Q: What does RPBE give for rock-salt SmTe (space group Fm-3m) (4f electrons in the valence)?
A: The local spin moment on Sm is 5.82 Bohr magnetons.

Q: What does HSE06+D3 give for rhombohedral Sm (remark: 4f moments left out)?
A: The local spin moment on Sm is 0.19 Bohr magnetons.
Experimentally, Sm (R-3m) has an ordered moment of 0.1 μB (rhombohedral, for Sm).